HSE06 gives MnNi7 (space group Im-3m) (remark: doubtful) a lowest optical phonon at the zone centre (negative if imaginary) of 94.93 cm⁻¹.
r2SCAN gives CsMnFeCl₆ (space group P3̄1m, #162) (remark: doubtful: the run may have ended in a false, metastable or unconverged electronic or spin state) a density of states within about 0.4 eV of the Fermi level of 0.526 states/eV per atom, a spin polarisation near the Fermi level of -16.89 %, a largest spin moment on one atom of 4.281 μB and an energy relative to the P312 order of 27.37 meV/atom.
MACE-MPA-0 (machine-learned potential) predicts that MgTiO3 (space group R-3) (R-3 order with 62% unlike pairs) has an energy relative to the R-3 order with 25% unlike pairs of 100.1 meV/atom.
PBEsol gives Mn₂SnPb₃ (space group Fmm2, #42) ((001)-plane biaxial strain: +2.4%, cell clamped out of plane) a net moment of 1.1 μB/atom.
HSE06 predicts that ScB2C (space group Pmma) (remark: doubtful: it includes the strain energy of another functional's geometry) has an energy of formation of -0.5 eV/atom.
SevenNet-l3i5 (machine-learned potential) predicts that K2O (space group P42/mnm) has an energy of formation of -1.0 eV/atom. Experimentally, K2O (cubic, Fm-3m) has a formation enthalpy of -363 kJ/mol.
PBEsol gives AgInS₂ (space group R3̄m, #166) a calculated band gap of 0.0 eV. Experimentally, AgInS2 (orthorhombic) has a band gap of 1.98 eV (bulk value).
PET-OMat-S (machine-learned potential) predicts that NiMo₂Si₂ (space group C2/m, #12) (-1% [001] uniaxial strain) has a volume of 13 Å³/atom.
r2SCAN gives Nb₂Mn₃Pt (space group P6₃/mmc, #194) a density of states within about 0.4 eV of the Fermi level of 0.920 states/eV per atom.
r2SCAN gives InGa₃PSb₃ (space group Amm2, #38) ((100) plane strained biaxially by -3%) an onset of strong absorption (10 per μm) of 1.784 eV, a reflectance at 589 nm of 41.29 %, a refractive index at 589 nm of 4.341, a refractive index at 193 nm of 0.963 and an extinction coefficient at 193 nm of 2.495.
PBEsol predicts that ordered Sn₀.₂₅Ge₀.₇₅ (space group P3m1, #156) has a density of states within about 0.2 eV of the Fermi level of 0.195 states/eV per atom.
HSE06 gives Au₃Cd₂AsO₆ (space group C2/m, #12) a calculated band gap of 0.8 eV.